Computed values

Crystal; Symmetry; Case; Method; Remark; Result
Ga3AlLi4O8; P1, #1; -; r2SCAN meta-GGA; -; effective mass of electrons 0.44 m_e
InLi6Ba2; P-3m1, #164; +1.5% strain applied along the [0001] axis; GGA-PBEsol; -; cell volume per atom 27.9 Å3/atom
VYSr2O6; P2_1/c, #14; pressurized to 8 GPa; HSE06 hybrid DFT; -; computed smallest direct gap 3.207 eV
Sn3HfO8; P2, #3; pressurized to 3 GPa; mBJ; doubtful; harmonic mean of the directional hole effective masses 2.822 m_e
Pd3Rh3ScY5; Imm2, #44; -; HSE06 hybrid DFT; -; computed band gap Eg 0.00 eV
InScS2; R3m, #160; -; vdW-DF2; -; computed band gap Eg 0.63 eV
Ag12MoCr2; I4/m, #87; -; r2SCAN meta-GGA; doubtful; E_f 0.25 eV atom⁻¹
Mo3S4Se2; Cm, #8; -; GFN1-xTB (tight binding); doubtful: it relaxed to a cell whose proportions differ from the given one's by over 8%; bulk modulus B 51 GPa
Ge2Bi2Se5; -; 2D slab, both in-plane lattice constants changed by +0.5%; DFT-LDA; -; "harmonic mean of the directional hole effective masses 0.717 m_e; E_strained − E_unstrained 0.335 meV atom⁻¹; mean in-plane 2D stress (positive = tensile) 0.812 N/m"
Sr2PdPt5Al4; Cmmm; -; PET-OMat-S (machine-learned potential); without LO-TO splitting; ω_max(Γ) 385 cm⁻¹
GdPd2Si2; I4/mmm; -; CHGNet 0.3.0 (machine-learned potential); -; cell volume per atom 17.5 Å3/atom
alpha-ThSi2-type LaSi2; -; -; r2SCAN meta-GGA; -; DOS near EF (about ±0.4 eV) 0.498 states/eV per atom